{"formula": "Ge2SbInTe5", "sg": "P3m1, no. 156", "case": "P3m1 order with 40% unlike pairs", "xc": "r2SCAN+rVV10", "lattice constant a [Å]": 4.237, "lattice constant c [Å]": 17.00, "density [g/cm³]": 6.407, "mean distance to the nearest neighbour [Å]": 2.921, "measured": "Ge2SbInTe5 (trigonal, P-3m1): density = 6.4356 g/cm³ (X-ray density from lattice parameters)"}
{"formula": "RhPtCu3Al10", "sg": "Pm, no. 6", "xc": "DFT-PBEsol", "lattice constant a [Å]": 5.041, "lattice constant b [Å]": 4.250, "lattice constant c [Å]": 11.65, "density [g/cm³]": 5.126, "mean distance to the nearest neighbour [Å]": 2.508, "β of the conventional cell [°]": 100.2}
{"formula": "HfZr3O8", "sg": "Pmmm, no. 47", "xc": "DFT-PBE", "lattice constant a [Å]": 3.611, "lattice constant b [Å]": 5.107, "lattice constant c [Å]": 7.222, "density [g/cm³]": 7.234, "mean distance to the nearest neighbour [Å]": 2.205}
{"formula": "MnOF", "sg": "Pnma", "case": "-1% biaxial strain in the (100) plane", "xc": "rev-vdW-DF2", "lattice constant a [Å]": 11.44, "lattice constant b [Å]": 3.681, "lattice constant c [Å]": 3.204, "density [g/cm³]": 4.426, "mean distance to the nearest neighbour [Å]": 1.896, "shortest distance from Mn to its first shell of neighbours [Å]": 1.893}
{"formula": "NbWTe4", "sg": "P-6m2", "case": "-1% biaxial strain in the (0001) plane", "xc": "rev-vdW-DF2", "lattice constant a [Å]": 3.578, "lattice constant c [Å]": 14.03, "density [g/cm³]": 8.405, "mean distance to the nearest neighbour [Å]": 2.771, "shortest distance from W to its first shell of neighbours [Å]": 2.748, "longest distance from W to its first shell of neighbours [Å]": 2.748}
{"formula": "InGa3O6", "sg": "R3, no. 146", "case": "+3% biaxial strain in the (0001) plane", "xc": "DFT (LDA)", "lattice constant a [Å]": 5.243, "lattice constant c [Å]": 13.23, "density [g/cm³]": 6.645, "mean distance to the nearest neighbour [Å]": 1.970, "shortest distance from O to its first shell of neighbours [Å]": 1.944, "longest distance from O to its first shell of neighbours [Å]": 2.271}
{"formula": "K2CoNiO3", "sg": "C2/c, no. 15", "xc": "PBE+U", "lattice constant a [Å]": 13.51, "lattice constant b [Å]": 11.98, "lattice constant c [Å]": 5.691, "β of the conventional cell [°]": 112.6}
{"formula": "normal spinel Zn2SnO4", "sg": "Fd-3m", "xc": "DFT-PBE", "lattice constant a [Å]": 8.745, "density [g/cm³]": 6.226, "mean distance to the nearest neighbour [Å]": 2.034, "measured": "a = 8.665 Å (spinel), density = 6.393 g/cm³ (spinel, X-ray density)"}
{"formula": "HfTi2N3", "sg": "P-3m1, no. 164", "xc": "DFT-PBEsol", "lattice constant a [Å]": 3.059, "lattice constant c [Å]": 7.423, "density [g/cm³]": 8.733, "mean distance to the nearest neighbour [Å]": 2.143}
{"formula": "PbZnTe2", "sg": "I4/mcm", "case": "at 4 GPa", "xc": "DFT-PBEsol", "lattice constant a [Å]": 7.668, "lattice constant c [Å]": 6.856, "density [g/cm³]": 8.696, "mean distance to the nearest neighbour [Å]": 2.804, "shortest distance from Zn to its first shell of neighbours [Å]": 2.645, "longest distance from Zn to its first shell of neighbours [Å]": 2.645}
{"formula": "HfZrN2", "sg": "P4/nmm, no. 129", "xc": "DFT-PBEsol", "lattice constant a [Å]": 3.200, "lattice constant c [Å]": 9.037, "density [g/cm³]": 10.69, "mean distance to the nearest neighbour [Å]": 2.234, "shortest distance from Zr to its first shell of neighbours [Å]": 2.263, "longest distance from Zr to its first shell of neighbours [Å]": 2.301}
{"formula": "Ge3Si3N8", "sg": "P-6", "case": "-1.6% biaxial strain in the (0001) plane", "xc": "DFT-PBEsol", "lattice constant a [Å]": 7.708, "lattice constant c [Å]": 3.016, "density [g/cm³]": 4.432, "mean distance to the nearest neighbour [Å]": 1.752, "shortest distance from Si to its first shell of neighbours [Å]": 1.717, "longest distance from Si to its first shell of neighbours [Å]": 1.750}